The etch step (*O)SiF3 + HCl(g) + NH3(g) → *OH + NH3(g) + SiClF3(g) (HCl breaking the last Si-O back bond, with NH3 as the proton's relay; once the site has reacted with 1 HF) on SiO2(0001) (α-quartz, 9.7 geminal SiOH/nm²) (1.44 nm² surface cell) was studied in HSE06-D3(BJ)//r2SCAN+rVV10 with a CCSD(T) cluster correction (remark: r2SCAN+rVV10 missed its lab check on barriers; a barrierless path may exist; a higher saddle may lie on the way; the saddle covers only a later part of the step; the saddle covers only part of the step), where its activation energy of the reverse reaction starting from the adsorbed products equals 0.55 eV.